First-principles data

free pair of neutral titanium and copper atoms, zero of energy at infinitely separated atoms, lowest electronic state obtained; scalar-relativistic Hartree-Fock (remark: not checked against measurements); pair interaction energy at an interatomic distance of 0.5 Å 1115.1 eV; pair interaction energy at an interatomic distance of 0.6 Å 575.9 eV; pair interaction energy at an interatomic distance of 0.7 Å 321.0 eV; pair interaction energy at an interatomic distance of 0.8 Å 191.8 eV; pair interaction energy at an interatomic distance of 0.9 Å 119.8 eV; pair interaction energy at an interatomic distance of 1 Å 76.37 eV
3C-SiC [F-43m, no. 216], vacancy–O defect pair (V_Si–O_C), 3C polytype, charge -1, spin 1/2, about Cs symmetry, nucleus: Si with 4 C at 1.88 to 1.89 Å, 4.63 Å from the atom with the most spin, mean of 2 alike; DD-PBE0 on HSE06 geometries; net unpaired spin inside the atomic Voronoi polyhedron 0.005 electrons
regular network Zn-O bond near the interface of a-InGaZn4O7 with an a-HfO2 overlayer, 0.2 Å into the amorphous HfO2 from interface 1, total charge 0, reaction: Zn-O + H2 → Zn-H + H-O; HISS + transition-state theory with a kT/h prefactor (remark: one path at one site in one model; an end point may not be fully relaxed; the reactants have a lower arrangement; not checked against measurements); common logarithm of the forward rate coefficient in s⁻¹, with zero-point correction, at 125 °C 10.6; common logarithm of the forward rate coefficient in s⁻¹, with zero-point correction, at 400 °C 11.8
hexagonal La2O3 [P-3m1, no. 164], La vacancy (V_La), charge -2, spin 1/2, about Cs symmetry, nucleus: La with 7 O at 2.31 to 2.79 Å, 2.73 Å from the atom with the most spin, mean of 2 alike; r²SCAN on HSE06 geometries (remark: this charge is never the stable one; the state is in doubt; the isotropic part lacks core polarization); isotropic part of the ¹³⁹La hyperfine tensor -5.47 MHz; anisotropic ¹³⁹La hyperfine coupling constant b (A∥ = a + 2b) 6.22 MHz
wurtzite AlN with Sc on 41.7% of the cation sites, (0001) film at +3% biaxial strain, one quasi-random Al28Sc20N48 cell; r²SCAN+rVV10; effective coordination number around Al 3.9; average bond length lav of Al 1.929 Å; effective coordination number around Sc 4.3; average bond length lav of Sc 2.115 Å; effective coordination number around N 3.9; average bond length lav of N 1.987 Å
amorphous In-Ga-Zn oxide (In:Ga:Zn = 5:1:3), O atom (bonded to 2 In and 1 Zn; 3.18 Å from the defect) at interstitial H (charge -1; as a hydroxyl; nearest metals Zn at 2.6 Å, In at 2.8 Å, In at 2.9 Å, In at 3.1 Å and In at 3.1 Å); HSE06 on r²SCAN geometries (remark: such values missed their lab check; a learned potential made the glass; metals trap two of the electrons, and in HSE06 such forms are almost never as stable as charge +1; includes a lasting rearrangement of the glass); oxygen-17 quadrupolar coupling C_Q 5.48 MHz
CH3CHCHCCH adsorbed on Al/Ir-terminated IrAl(110); r²SCAN+rVV10//rev-vdW-DF2 (remark: the same calculation in rev-vdW-DF2 missed its lab check); adsorption energy (negative values indicate binding) -3.25 eV; formation energy referenced to gas-phase CH4 and H2 4.89 eV
indium nitride InN, Zr substitutional on In (Zr_In), chemical potentials referenced to the elemental phases; rev-vdW-DF2 with HSE06 band edges (remark: an unsure finite-size correction; not checked against measurements); E_form (EF at midgap) -4.71 eV; defect charge state q (EF at midgap) 1 e
indium gallium zinc oxide InGaZnO4 [P2/m, no. 10], O–Al defect pair (O_i–Al_Zn), Ga and Zn ordered in rows, charge -1, on the O site with 2 Ga at 1.89 to 1.90 Å and 2 Zn at 1.99 to 2.34 Å, atom: Zn with 6 O at 2.00 to 2.23 Å, 2.0 Å from the defect; DFT (r2SCAN); ground-state partial charge on zinc from Bader analysis 1.37 e; shift in the QTAIM atomic charge of Zn from its value in the defect-free crystal 0.04 e
zinc-blende Si0.5Ge0.5, Si vacancy (V_Si), an ordered alloy, charge -1, spin 3/2, about Td symmetry, nucleus: Si with 4 Ge at 2.40 to 2.41 Å, 6.17 Å from the atom with the most spin, mean of 12 alike; r²SCAN on HSE06 geometries; net unpaired spin inside the atomic Voronoi polyhedron 0.018 electrons
amorphous multicomponent oxide with In, Ga and Zn cations in a mole ratio of 1:3:2, Ga atom (neighbours O at 1.83, 1.85, 1.86 and 1.92 Å; nearest metal Zn at 3.08 Å; 4.72 Å from the defect) at an O vacancy (charge +1; the missing O was bonded to 2 In and 1 Ga; nearest metals In at 1.6 Å, In at 2.3 Å, Ga at 2.8 Å, Zn at 3.3 Å and Ga at 3.4 Å); HSE06 on r²SCAN geometries (remark: a learned potential made the glass; this form is never the stable one in HSE06); integrated s spin density within the atom's PAW sphere 0.002 electrons; p spin population ρp inside the atom's PAW sphere 0.002 electrons; net spin of d character in the atom's projector augmented-wave sphere 0.001 electrons
initially unpassivated GaAs(110) with chlorine adsorbed to an areal density of 17.7 atoms/nm², reaction Cl(g) → Cl(surface), 1.35 nm² supercell; HSE06//r²SCAN+rVV10 (remark: r2SCAN+rVV10 missed its lab check on metals; a rebuilt layer, which a real surface needn't reach); cumulative average reaction energy up to this coverage, starting from zero -2.57 eV
amorphous multicomponent oxide with In, Ga and Zn cations in a mole ratio of 2:3:1, O atom (neighbours Ga at 1.85 Å (which has 4 O), Ga at 1.86 Å (4 O), In at 2.13 Å (5 O); 3.92 Å from the defect) at an O vacancy (charge 0; the missing O was bonded to 1 In and 3 Ga; nearest metals In at 1.8 Å, Ga at 2.0 Å, Ga at 2.3 Å, Ga at 2.3 Å and Zn at 3.5 Å); HSE06 ΔSCF on r²SCAN geometries (remark: not checked against measurements; a learned potential made the glass); XPS chemical shift ΔEb of the O 1s level relative to its mean in the defect-free film 0.43 eV
PCl3 adsorbed on hydroxylated α-Al2O3(0001), with 15.3 bridging OH per nm², coverage 0.73 per nm², intact; r²SCAN+rVV10 (remark: at best metastable, as a reacted form is lower in r2SCAN+rVV10); smallest H-acceptor separation among surface-donated O-H···Cl hydrogen bonds 2.39 Å; maximum change in P–Cl bond length upon adsorption 0.040 Å
gas-phase reaction Ti(OMe)4(NHMe2) → Ti(OMe)4 + HNMe2; a collision-limit estimate on CCSD(T)//PBE0-D3(BJ) (remark: not checked against measurements); upper-bound log10 k(p→∞) at 200 °C, with k in s⁻¹ 11.2; upper-bound log10 k(p→∞) at 300 °C, with k in s⁻¹ 12.5
HNO3 on α-cristobalite SiO2(101) with 4.9 single silanols per nm², undissociated, 0.61 molecules/nm²; r²SCAN+rVV10; surface distortion energy 0.17 eV; ΔE_def of the adsorbate 0.09 eV; interaction energy of the strained adsorbate and surface in the distortion/interaction analysis -1.01 eV; Ec^nl contribution to E_ads -0.17 eV; adsorption ΔZPE 0.03 eV; highest harmonic vibrational frequency of the adsorbate 2949 cm^-1
free pair of neutral helium and silver atoms, zero of energy at infinitely separated atoms, lowest electronic state obtained; scalar-relativistic MP2 (remark: not checked against measurements); pair interaction energy at an interatomic distance of 0.07 Å 10980.4 eV; pair interaction energy at an interatomic distance of 0.1 Å 6374.4 eV; pair interaction energy at an interatomic distance of 0.125 Å 4395.7 eV; pair interaction energy at an interatomic distance of 0.15 Å 3188.6 eV; pair interaction energy at an interatomic distance of 0.2 Å 1880.6 eV; pair interaction energy at an interatomic distance of 0.25 Å 1222.6 eV
single Mn atom on free-standing ML 1H-NbS2 with one empty S column, transition state for permeation through the layer; rev-vdW-DF2; perpendicular distance from the mid-plane of the sheet 0.02 Å; net atomic charge of Mn from Bader analysis -0.08 e; Hirshfeld spin moment of Mn 1.89 μ_B; M_tot 2.07 μ_B; distance of closest approach between Mn and Nb atoms 2.22 Å; distance of closest approach between Mn and S atoms 2.50 Å
the gas-phase dissociation SiF2(NHtBu) → SiF2 + NHtBu; B2GP-PLYP-D3(BJ)//ωB97X-D3(BJ) (remark: not checked against measurements); ΔE_diss(0 K) 2.39 eV
polar orthorhombic (Pca21) Hf0.5Zr0.5O2 with La on 6.25% of the cation sites and compensating vacancies on 1.56% of the O sites, (111) film at 0% biaxial strain, one quasi-random Hf15Zr15La2O63 cell, uniform polarization reversal with oxygen crossing the cation planes, through Pbcm; DFT (r2SCAN) (remark: the same calculation in r2SCAN+rVV10 missed its lab check; real films switch at far lower fields); intrinsic coercive field from max. dE/dP along the path, forward switching 17.3 MV/cm; theoretical intrinsic coercivity from the steepest slope of the polarization-reversal path, backward 16.3 MV/cm
Fe in place of Ti paired with a vacancy of O at the head-to-tail 90° domain wall on (101) in tetragonal PbTiO3, charge +1, defect at (0.5, 0.5, 0.5) and (0, 0.5, 0.5) of the non-polar parent's cell, one defect per 89 Å² of wall; r²SCAN on r²SCAN+rVV10 geometries (remark: not checked against measurements; a lower bound); Eb of the pristine domain wall (same wall area) 0.047 eV
gas-phase reaction Te(NEt2)2 + NH3 → Te(NH2)(NEt2) + HNEt2; PBE0-D3(BJ); transition-state imaginary wavenumber (magnitude) 845 cm^-1; internuclear distance of the partially broken N-H bond in the activated complex 1.425 Å; internuclear distance of the partially broken Te-N bond in the activated complex 2.184 Å; N···H separation in the TS structure for the nascent bond 1.171 Å; Te···N separation in the TS structure for the nascent bond 2.396 Å
amorphous HfO2 with 6.7×10¹⁴ OH/cm², reaction O-H* + SiMe3Cl → O-SiMe3* + HCl (SiMe3Cl = chlorotrimethylsilane), surface cell area 1.19 nm²; HSE06-D3(BJ)//r²SCAN+rVV10 (remark: not checked against measurements; one patch of a glass that a learned potential made); reaction energy including product desorption, relative to the separated reactants -0.32 eV
gas-phase dissociative ionization e⁻ + GaMe3(OH2) → GaMe2(OH2)⁺ + CH3 + 2 e⁻; PBE0-D3(BJ)//ωB97X-D3(BJ) (remark: not checked against measurements); thermodynamic threshold (T = 0 K) 8.27 eV